First-principles data

| Crystal | Symmetry | Case | Functional | Remark | Result | experiment |
|---|---|---|---|---|---|---|
| trigonal F$_6$InScSn | #156 | electron carriers | HSE06 + SOC | - | Seebeck coefficient at 900 K (doping 1e+18 per cm³) -681 μV/K; Seebeck coefficient at 900 K (doping 1e+19 per cm³) -484 μV/K; Seebeck coefficient at 900 K (doping 1e+20 per cm³) -296 μV/K; Seebeck coefficient at 900 K (doping 1e+21 per cm³) -147 μV/K | - |
| tetragonal Mg$_2$N$_4$WZn | #121 | - | r²SCAN | - | rms displacement at 298 K (N, c) 0.075 Å; rms displacement at 298 K (N, perpendicular to c) 0.072 Å | - |
| CaSn2Se3 | Immm | - | r²SCAN + SOC | The undoped crystal's own electrons and holes change the coefficient by 10 μV/K or more up to 10¹⁹ per cm³ at 900 K, and the second set's often at heavier doping and lower temperature too. Those values hang on the gap, and on giving electrons and holes the same relaxation time. r2SCAN usually makes a gap too narrow. HSE06 gives these bands a gap of 0.72 eV | undoped conductivity over relaxation time (300 K) 3.7e-05 ×10¹⁸ per Ω m s; undoped conductivity over relaxation time (600 K) 0.025 ×10¹⁸ per Ω m s; undoped conductivity over relaxation time (900 K) 0.30 ×10¹⁸ per Ω m s | - |
| Ba2PdF6 | Cmce | holes | HSE06 + SOC | The holes are so heavy that they may hop rather than move in bands, which the calculation assumes | highest power factor over relaxation time (300 K) 3.2 ×10¹⁰ W/(m K² s); highest power factor over relaxation time (600 K) 1.8 ×10¹⁰ W/(m K² s); highest power factor over relaxation time (900 K) 1.3 ×10¹⁰ W/(m K² s) | - |
| orthorhombic Ca$_2$HfS$_5$Zn | #36 | - | r²SCAN | - | vibrational free energy (50 K) 36 meV/atom; vibrational free energy (100 K) 33 meV/atom; vibrational free energy (200 K) 16 meV/atom; vibrational free energy (298 K) -11 meV/atom; vibrational free energy (600 K) -136 meV/atom; vibrational free energy (1000 K) -360 meV/atom | - |
| β-Al$_2$O$_5$Ti | - | - | r²SCAN | - | mean phonon frequency (Al) 412 cm-1; mean phonon frequency (Ti) 355 cm-1; mean phonon frequency (O) 495 cm-1 | - |
| PtO2 | P63mc | - | r²SCAN+rVV10 | - | spontaneous polarisation 0.4 μC/cm²; switching barrier upper bound 9.3 meV/atom; polar well depth upper bound 9.3 meV/atom; non-polar reference's energy above the crystal 9.3 meV/atom | - |
| CdGeO$_3$ ilmenite | #148 | T/K = 300 | r²SCAN | - | median free path (heat carriers) 59 nm; median speed (heat carriers) 3.4 km/s; median lifetime (heat carriers) 18 ps | - |
| monoclinic CaO$_6$V$_2$ | #12 | electron carriers | r²SCAN + SOC | - | Seebeck coefficient at 300 K (doping 1e+18 per cm³) -780 μV/K; Seebeck coefficient at 300 K (doping 1e+19 per cm³) -582 μV/K; Seebeck coefficient at 300 K (doping 1e+20 per cm³) -388 μV/K; Seebeck coefficient at 300 K (doping 1e+21 per cm³) -208 μV/K | - |
| tetragonal ordered BaZr$_{0.5}$Ti$_{0.5}$N$_2$ | #99 | - | HSE06 + SOC | - | undoped conductivity over relaxation time (900 K) 0.00012 ×10¹⁸ per Ω m s | - |
| trigonal Ba$_3$Cu$_2$Mg$_2$Sb$_4$ | #164 | p-type transport | r²SCAN + SOC | The undoped crystal's own electrons and holes change the coefficient by 10 μV/K or more up to 10¹⁹ per cm³ at 600 K and up to 10¹⁹ at 900 K, and the second set's often at heavier doping and lower temperature too. Those values hang on the gap, and on giving electrons and holes the same relaxation time. r2SCAN usually makes a gap too narrow. HSE06 gives these bands a gap of 0.56 eV | highest power factor over relaxation time (with a coefficient of at least 100 microvolt per K, 600 K) 6.4 ×10¹⁰ W/(m K² s); highest power factor over relaxation time (with a coefficient of at least 100 microvolt per K, 900 K) 14 ×10¹⁰ W/(m K² s) | - |
| BaLaCuTeS2 | Cmcm | - | r²SCAN+rVV10 and r²SCAN | - | strongest infrared line 193 cm-1; strongest infrared line's intensity 726 km/mol; total infrared intensity 1821 km/mol; highest polar longitudinal frequency 279 cm-1 | - |
| triclinic CrF$_2$MgO$_8$P$_2$V | #2 | - | r²SCAN+U | - | rms displacement along one axis at 0 K (Mg) 0.052 Å; rms displacement along one axis at 0 K (Cr) 0.037 Å; rms displacement along one axis at 0 K (V) 0.038 Å; rms displacement along one axis at 0 K (P) 0.039 Å; rms displacement along one axis at 0 K (O) 0.058 Å; rms displacement along one axis at 0 K (F) 0.057 Å | - |
| chalcocyanite (CuO$_4$S) | - | - | r²SCAN | - | mean phonon frequency (Cu) 188 cm-1; mean phonon frequency (S) 678 cm-1; mean phonon frequency (O) 518 cm-1 | - |
| Li3As | P63/mmc | - | HSE06 | - | electronic permittivity 6.62; refractive index 2.57; birefringence 0.004; reflectance below the gap 0.194; electronic polarisability 9.93 Å³ per formula unit | refractive index = 2.28 (at 589 nm) |
| orthorhombic GaLaO$_5$Sr$_2$ | #69 | electron carriers | HSE06 + SOC | - | Seebeck coefficient at 900 K (doping 1e+18 per cm³) -736 μV/K; Seebeck coefficient at 900 K (doping 1e+19 per cm³) -538 μV/K; Seebeck coefficient at 900 K (doping 1e+20 per cm³) -339 μV/K; Seebeck coefficient at 900 K (doping 1e+21 per cm³) -140 μV/K | - |
| tetragonal La$_3$N$_5$W | #140 | electron carriers | HSE06 + SOC | - | Seebeck coefficient at 600 K (doping 1e+18 per cm³) -723 μV/K; Seebeck coefficient at 600 K (doping 1e+19 per cm³) -524 μV/K; Seebeck coefficient at 600 K (doping 1e+20 per cm³) -328 μV/K; Seebeck coefficient at 600 K (doping 1e+21 per cm³) -140 μV/K | - |
| triclinic KO$_{12}$PS$_2$Sb$_2$ | #2 | p-type transport | HSE06 + SOC | - | Seebeck coefficient at 600 K (doping 1e+18 per cm³) 756 μV/K; Seebeck coefficient at 600 K (doping 1e+19 per cm³) 558 μV/K; Seebeck coefficient at 600 K (doping 1e+20 per cm³) 359 μV/K; Seebeck coefficient at 600 K (doping 1e+21 per cm³) 158 μV/K | - |
| cubic perovskite CsF$_3$Mg | - | p-type transport | r²SCAN + SOC | - | Seebeck coefficient at 900 K (doping 1e+18 per cm³) 890 μV/K; Seebeck coefficient at 900 K (doping 1e+19 per cm³) 692 μV/K; Seebeck coefficient at 900 K (doping 1e+20 per cm³) 494 μV/K; Seebeck coefficient at 900 K (doping 1e+21 per cm³) 298 μV/K | - |
| YBiO3 | R3c | - | r²SCAN | - | electronic permittivity 4.87; ionic permittivity 19.3; refractive index 2.21; birefringence 0.035; reflectance below the gap 0.142; electronic polarisability 10.7 Å³ per formula unit | - |
| sodalite-type As$_3$Be$_3$ClLi$_4$O$_{12}$ | - | T/K = 300 | r²SCAN | - | lattice thermal conductivity 14 W/(m K); isotopically pure lattice thermal conductivity 14 W/(m K); lattice thermal conductivity in 100 nm grains 5.9 W/(m K); lattice thermal diffusivity 6.1 mm²/s; isochoric heat capacity 2.27 MJ/(m³ K); heat capacity weighted anharmonic linewidth percent of frequency 1.1 | - |
| triclinic BaCuO$_7$P$_2$ | #2 | T/K = 300 | r²SCAN | - | cubic forces at classical thermal displacements percent of harmonic 14; four phonon percent of heat carrying phonons scattering 17; tunnelling percent of conductivity 13 | - |
| rhombohedral Nd$_3$Pt$_2$ | #148 | - | r²SCAN | - | plasma energy 2.1 eV; root mean square Fermi speed 0.22 ×10⁶ m/s; coupling weighted logarithmic mean phonon energy 6.9 meV; coupling weighted root mean square phonon energy 8.8 meV; lambda times mean square phonon energy 62 meV²; phonon energy below which half of lambda lies 7.3 meV | - |
| K2S3 | Cmc21 | at 300 K | r²SCAN+rVV10 | - | median free path (heat carriers) 9.3 nm; median speed (heat carriers) 2.2 km/s; median lifetime (heat carriers) 3.8 ps | - |